DFT results

| formula | system | functional | remark | result |
|---|---|---|---|---|
| otherwise H-covered Si(001)-2×1 | band of the antisymmetric Si-H stretch of SiH3 bonded to Ge (2 modes per cell) at the reacting site after the step Si2H6(g) → SiH3* + SiH3* (at neighbouring atoms of two dimers in one row (bare Si and bare Ge)), 2.4 nm² cell | r2SCAN+rVV10 | the product may have lower forms | mean length of the stretching bonds 1.485 Å; Cartesian force constant between the bond's two atoms (along the bond) 16.7 eV/Å² |
| α-cristobalite SiO2(101) with 4.9 single silanols per nm² | band of the O-H stretch of OH bonded to Si (one mode per cell) at the reacting site after the step O-H* + SiMe3Cl → O-SiMe2Cl* + CH4, 1.6 nm² cell | rev-vdW-DF2 | the product may have lower forms | mean length of the stretching bonds 0.975 Å |
| (0001)-oriented β-Si3N4 with 6.0 NH2 and 6.0 NH surface species per nm² | band of the N-H stretch of hydrogen-bonded NH bonded to two Si (one mode per cell) at the reacting site after the step N-H* + SiMe3(NMe2) → N-SiMe2(NMe2)* + CH4, 1.5 nm² cell | DFT (PBEsol) | the product may have lower forms | mean length of the stretching bonds 1.042 Å |